Calculated properties

- Ca[B(OH)4]2·2H2O (space group P2/c), holes: r²SCAN with spin–orbit coupling Seebeck coefficient at 300 K and a carrier concentration of 1e+18 cm⁻³ 688 uV/K, Seebeck coefficient at 300 K and a carrier concentration of 1e+19 cm⁻³ 490 uV/K, Seebeck coefficient at 300 K and a carrier concentration of 1e+20 cm⁻³ 296 uV/K, Seebeck coefficient at 300 K and a carrier concentration of 1e+21 cm⁻³ 125 uV/K